DFT results

crystal	space group	method	result
HgAuF4	P-1	r2SCAN	energy above the lowest-energy combination of other phases 80 meV per atom
Sc3SiC	Pm-3m	r2SCAN	mass per unit volume 3.37 g/cm³; energy above the lowest-energy combination of other phases -49 meV per atom; cohesion energy 5.65 eV atom⁻¹; electronic DOS g(EF) 0.47 per eV per atom
KOH·2H2O	P4mm	PBEsol, Reuss's bound at 300 K	bulk modulus in the Reuss approximation at room temperature calculated with the PBEsol functional 10.7 GPa
Mn2Mg4As2Te3	I-4m2	r2SCAN	E_f -0.81 eV atom⁻¹